With SCAN, we obtain for ordered Ga$_{2.5}$Al$_{0.5}$N$_2$Sb (Pmm2) a density of states within about 0.4 eV of the Fermi level of 0.134 states/eV per atom.
Calculations on Ba$_2$CuAu (P6$_3$/mmc) with vdW-DF3-opt2 yield a density of states within about 0.4 eV of the Fermi level of 0.767 states/eV per atom and an energy of mixing from BaCu and BaAu in the P63/mmc structure of -37.63 meV/atom.
Calculations on anti-CdCl2-type diyttrium carbide with PBEsol yield a density of states within about 0.4 eV of the Fermi level of 0.819 states/eV per atom.
Calculations on VMoSi$_4$C$_6$ (P3m1) with r²SCAN+SOC yield a density of states within about 0.4 eV of the Fermi level of 0.322 states/eV per atom.
Calculations on Cu3Au-type TiIr$_3$ with LDA yield a density of states within about 0.4 eV of the Fermi level of 0.670 states/eV per atom.
Calculations on Pd$_3$Pt$_5$ (Amm2) with r2SCAN yield a density of states within about 0.4 eV of the Fermi level of 1.600 states/eV per atom, a shear modulus (Hill average) of 43.63 GPa, a Young's modulus (Hill average) of 123.2 GPa, a highest zone-centre vibration of the computed cell of 216.3 cm⁻¹, a Poisson's ratio (Hill average) of 0.412 and a longitudinal speed of sound in a polycrystal of 4.068 km/s.
With r2SCAN, we obtain for CoPt$_3$Si$_8$ (Cmmm) a density of states within about 0.4 eV of the Fermi level of 0.151 states/eV per atom.
With r2SCAN, we obtain for ordered NbNiSi$_{0.75}$Ge$_{0.25}$ (I4mm) a density of states within about 0.4 eV of the Fermi level of 0.674 states/eV per atom, a highest zone-centre vibration of the computed cell of 403.9 cm⁻¹ and an energy of mixing from NbNiSi and NbNiGe in the P4/nmm structure of 1.477 meV/atom.
Calculations on Mg$_6$NiPtPd$_4$ (I4/mmm) (uniaxially strained by -0.8% along [001]) with r2SCAN yield a density of states within about 0.4 eV of the Fermi level of 0.301 states/eV per atom, an energy relative to the unstrained cell of 0.254 meV/atom and a uniaxial stress, positive in tension of -0.454 GPa.
Calculations on ordered Ba$_{0.5}$Sr$_{0.5}$Mg$_2$Ag$_3$ (P6/mmm) with r²SCAN+SOC yield a density of states within about 0.4 eV of the Fermi level of 0.445 states/eV per atom and an energy of mixing from SrMg2Ag3 and BaMg2Ag3 in the P6/mmm structure of -0.961 meV/atom.
With SOGGA11, we obtain for ordered InSn$_{0.5}$Ge$_{0.5}$Bi (Pm) a density of states within about 0.4 eV of the Fermi level of 0.552 states/eV per atom and an energy of mixing from InSnBi and InGeBi in the I4mm structure of 16.69 meV/atom.
Calculations on NbMo$_7$C$_4$ (P3m1) with SG4 yield a density of states within about 0.4 eV of the Fermi level of 0.447 states/eV per atom and an energy of mixing from Mo2C and Nb2C in the P-3m1 structure of -18.95 meV/atom.